DFT results

compound, space group, functional, density [g/cm³], energy above competing phases [meV/atom]
Cr₂NiS₄, C2/m, r2SCAN, 4.28, 11